We ran HSE06 on Al3MgN5Ti [R3m] and found that its magnetic moment is 0.0 μ_B/atom. When Nb4O5 [Cmmm] is calculated with PBE, the calculated energy gap is 0.0 eV.